According to r²SCAN, orthorhombic CaLaAg$_4$ (Imm2) (remark: without LO-TO splitting) has a highest Γ-point phonon frequency of 169 cm-1.
At the PBEsol level, rhombohedral Al$_7$As$_2$Sb$_5$ (R3m) (-2% uniaxial strain along [11-20]) (remark: without LO-TO splitting) shows a highest Γ-point phonon frequency of 362 cm-1.